Computed values

With revM06, we obtain for monoclinic Li2HgGeS3Se (#9) (remark: doubtful: it includes the strain energy of another functional's geometry) a ΔE vs. Cm order of 8.384 meV per atom.